Computed values

Within RPBE, tetragonal In$_{2}$Al$_{5}$As$_{7}$ (space group No. 119) is found to have a reciprocal of the direction-averaged inverse hole effective mass of 0.209 mₑ.